At the LDA level, a neutral C vacancy in Si2CGe [R3m] (28-atom cell) shows a density of states within about 0.4 eV of the Fermi level of 0.170 states/eV per atom.

At the PBE level, GeSi3C3Sn [#160] shows a density of states within about 0.4 eV of the Fermi level of 0.134 states/eV per atom.

According to LDA, TaZnB4 [#47] has a density of states within about 0.4 eV of the Fermi level of 0.173 states/eV per atom.

According to LDA, rock-salt NbC [Fm-3m] has a density of states within about 0.4 eV of the Fermi level of 0.362 states/eV per atom.

At the PBE level, a neutral As vacancy in TaNbAsP [Imm2] (36-atom cell) shows a density of states within about 0.4 eV of the Fermi level of 0.331 states/eV per atom.

According to PBEsol, a magnesium atom occupying a nickel lattice site in KNi2Se2 [#139] (sublattice concentration 1/10) has a density of states within about 0.4 eV of the Fermi level of 0.948 states/eV per atom.

At the PBEsol level, NiAlO3 [R-3] shows a density of states within about 0.4 eV of the Fermi level of 0.429 states/eV per atom, a spin polarisation near the Fermi level of 94.43 % and a largest spin moment on one atom of 0.767 μB.

According to PBE, a neutral tellurium-site vacancy (next to 6 Ge) in Ge2SbGaTe5 [#156] (36-atom simulation cell) has a density of states within about 0.4 eV of the Fermi level of 0.316 states/eV per atom.

According to PBEsol, a neutral silicon-site vacancy in tungsten disilicide (WSi2) [#71] ((100)-oriented, in-plane biaxial strain of -0.5%, supercell size 27 atoms) has a density of states within about 0.4 eV of the Fermi level of 0.329 states/eV per atom.

At the PBE level, a tellurium atom occupying an arsenic lattice site in a sheet of Fe2AsI (doped with 25% tellurium) shows a density of states within about 0.4 eV of the Fermi level of 0.621 states/eV per atom, a spin polarisation near the Fermi level of -17.87 %, a net spin moment of the cell of 22.32 μB and a largest spin moment on one atom of 2.695 μB.

At the r²SCAN level, AlCu [#123] shows a density of states within about 0.4 eV of the Fermi level of 0.265 states/eV per atom.

At the PBEsol level, Mn substituting for V in VN [P63/mmc] (1 in 18) (remark: doubtful) shows a density of states within about 0.4 eV of the Fermi level of 0.503 states/eV per atom.

At the TPSS level, skutterudite LaOs4P12 (remark: doubtful) shows a density of states within about 0.4 eV of the Fermi level of 0.233 states/eV per atom.

According to MS2, an iodine atom occupying a tellurium lattice site (site 1 of 5) in ordered HfSe0.75Te1.25 [#156] (sublattice concentration 1/15) has a density of states within about 0.4 eV of the Fermi level of 0.263 states/eV per atom.

At the revPBE level, strontium (Sr) [#229] shows a density of states within about 0.4 eV of the Fermi level of 1.081 states/eV per atom, a shear modulus (Hill average) of 11.77 GPa, a Young's modulus (Hill average) of 29.08 GPa, an elastic constant C11 of 26.34 GPa, an elastic constant C12 of 14.31 GPa and an elastic constant C44 of 18.39 GPa. When Sr (fcc, Fm-3m) is measured, the Young's modulus is 16 GPa. When Sr (α (A1), Fm-3m) is measured, the shear modulus is 6.03 GPa (298 K).

According to LDA, Hf2TiIrSi4 [#6] has a density of states within about 0.4 eV of the Fermi level of 0.478 states/eV per atom.

At the PBE level, HgBa2CuO4 [#123] shows a density of states within about 0.4 eV of the Fermi level of 0.095 states/eV per atom.

At the PBE level, CuPt [P4/mmm] (remark: doubtful) shows a density of states within about 0.4 eV of the Fermi level of 0.822 states/eV per atom.

At the PBE level, PtSeTe [#156] shows a density of states within about 0.4 eV of the Fermi level of 0.320 states/eV per atom.

At the PBEsol level, a neutral B interstitial in Ni8CO [P4/mmm] (40-atom cell) (remark: doubtful) shows a density of states within about 0.4 eV of the Fermi level of 1.149 states/eV per atom and a spin polarisation near the Fermi level of -35.36 %.

At the rev-vdW-DF2 level, an arsenic atom occupying a selenium lattice site (next to 3 Nb) in NbWSe2Te2 [#156] (doped with 12.5% arsenic) (remark: doubtful: the average over energy may be far from the value at the Fermi level itself, and can even change the other way) shows a density of states within about 0.4 eV of the Fermi level of 0.472 states/eV per atom.

According to LDA (VWN), Nb2CN [#44] has a density of states within about 0.4 eV of the Fermi level of 0.500 states/eV per atom.

According to LDA, a neutral copper-site vacancy (next to 8 Al, 5 Cu and 1 Ir) in IrCu5Al6 [#47] (24-atom simulation cell) has a density of states within about 0.4 eV of the Fermi level of 0.250 states/eV per atom.

At the PBE level, WNbO4 [#65] shows a density of states within about 0.4 eV of the Fermi level of 0.443 states/eV per atom.